Simulation summary

When glassy Zn0.56Ge0.24In0.2O1.34 is calculated with r²SCAN+rVV10 (remark: a learned potential made the glass), the mass density is 5.516 g/cm3, the modulus of elasticity in tension is 86.7 GPa, the avg. CN of cations is 4.52, the mean nearest-neighbour bond distance is 1.978 Å and the ΔEf is -1.67 eV/atom. We ran r²SCAN on glassy Zr0.54Si0.35Hf0.11O2 (remark: a learned potential made the glass) and found that its static relative permittivity εr is 14.9. We ran r²SCAN with HSE06's shift on glassy Hf0.37La0.31Ta0.25Si0.07O1.97 (remark: a learned potential made the glass) and found that its theoretical Tauc band gap is 5.12 eV and its index of refraction (n) for 633 nm light is 2.043. We ran r²SCAN with HSE06's shift on glassy Sn0.13Ge0.37Te0.29Se0.21 (remark: a learned potential made the glass; this method failed a lab check: Tauc gap, between like materials) and found that its theoretical Tauc band gap is 0.511 eV.